Calculated properties

LaInWO6 (space group P312) by evGW@r2SCAN => calculated minimum vertical band gap 5.086 eV
SiSn (space group P3m1), -0.75% biaxial strain in the (0001) plane by GGA-PBEsol (remark: doubtful) => electron band mass 0.26 m₀
CdPt$_{2}$Sc (space group P4/mmm) by RPA@r2SCAN (remark: doubtful: it includes the strain energy of another functional's geometry) => E$_{f}$ -0.93 eV per atom
NaFeAs2O6 (space group R3) by HSE (remark: not the ground state) => calculated energy band gap 2.86 eV
ScSeF (space group C2/m) by r²SCAN => calculated energy band gap 1.99 eV
Sn$_{3}$Si$_{3}$C$_{4}$Ge$_{2}$ (space group P3m1), at 1 GPa by r2SCAN+rVV10 => mean density of states in a window of roughly ±0.4 eV centred on E$_{F}$ 0.123 states/eV per atom
C$_{4}$H$_{5}$N$_{3}$O$_{2}$ (space group P1), +1.5% uniaxial strain along [100] by rVV10 => directionally averaged hole effective mass (harmonic mean) 1.466 m₀
Mo$_{3}$W$_{4}$ (space group R-3m), +2.4% biaxial strain in the (0001) plane by HSE => mean atomic volume 16.1 Å³/atom